Computed values

1. orthorhombic NH4MnF3 perovskite: r2SCAN+U minimum N–H interatomic distance 1.03 Å, minimum H–F interatomic distance 1.76 Å, minimum Mn–F interatomic distance 2.11 Å
2. Cs4NiAs2 (space group R-3m): r2SCAN+rVV10 minimum Ni–As interatomic distance 2.22 Å, minimum Cs–Ni interatomic distance 3.65 Å, minimum Cs–As interatomic distance 3.66 Å
3. Li(O2)4 (space group P2/m): r2SCAN+rVV10 first-neighbor distance r(O–O) 1.20 Å, minimum Li–O interatomic distance 2.06 Å
4. La4GeAsI2 (space group P2/m): r2SCAN+rVV10 minimum La–Ge interatomic distance 2.98 Å, minimum La–As interatomic distance 2.99 Å, minimum La–I interatomic distance 3.42 Å
5. Li4HgAs2 (space group R-3m): r2SCAN minimum Hg–As interatomic distance 2.49 Å, minimum Li–As interatomic distance 2.62 Å
6. Cu3Zn4Ga (space group Pmma): r2SCAN minimum Cu–Zn interatomic distance 2.59 Å, first-neighbor distance r(Zn–Zn) 2.59 Å, minimum Cu–Ga interatomic distance 2.61 Å
7. CsRb2Ga3F12 (space group R-3m): r2SCAN minimum Ga–F interatomic distance 1.82 Å, minimum Rb–F interatomic distance 2.79 Å, minimum Cs–F interatomic distance 2.88 Å
8. La7Co2Ag2 (space group Cmmm): r2SCAN first-neighbor distance r(Ag–Ag) 2.67 Å, minimum La–Co interatomic distance 2.70 Å
9. Ba2AuBi (space group P4/mmm): r2SCAN+rVV10 minimum Ba–Au interatomic distance 3.59 Å, minimum Ba–Bi interatomic distance 3.59 Å
10. ScPd3Pt (space group C2/m): r2SCAN minimum Sc–Pd interatomic distance 2.71 Å, minimum Sc–Pt interatomic distance 2.72 Å, minimum Pd–Pt interatomic distance 2.76 Å
11. RbCa2Br5 (space group Immm): r2SCAN+rVV10 minimum Ca–Br interatomic distance 2.85 Å, minimum Rb–Br interatomic distance 3.68 Å
12. Ta2WSeS5 (space group Cm): r2SCAN+rVV10 minimum W–S interatomic distance 2.42 Å, minimum Ta–S interatomic distance 2.45 Å, minimum W–Se interatomic distance 2.55 Å
13. K3Tl3OsO8 (space group C2/m): r2SCAN minimum Os–O interatomic distance 1.88 Å, minimum Tl–O interatomic distance 2.11 Å, minimum K–O interatomic distance 2.64 Å
14. EuAgTiO4 (space group Pbcm): r2SCAN minimum Ti–O interatomic distance 1.77 Å, minimum Eu–O interatomic distance 2.27 Å, minimum Ag–O interatomic distance 2.30 Å
15. Y2Ag3SnTe6 (space group C2/m): r2SCAN+rVV10 minimum Ag–Te interatomic distance 2.87 Å, minimum Sn–Te interatomic distance 3.07 Å, minimum Y–Te interatomic distance 3.07 Å
16. ScNbZn6 (space group P4/mmm): r2SCAN minimum Nb–Zn interatomic distance 2.76 Å, first-neighbor distance r(Zn–Zn) 2.76 Å, minimum Sc–Zn interatomic distance 2.80 Å